DFT results

compound  space group  method  result
trigonal Ti₅W₄  P3̄m1  PET-MAD-S 1.6 (machine-learned potential)  elastic constant C44 10.04 GPa; Poisson's ratio (Hill average) 0.448; longitudinal speed of sound in a polycrystal 4.123 km/s; transverse speed of sound in a polycrystal 1.268 km/s; elastic Debye temperature 169.8 K
Au2Ga2SeS3  Cm  hybrid DFT (HSE06)  calculated band gap 2.52 eV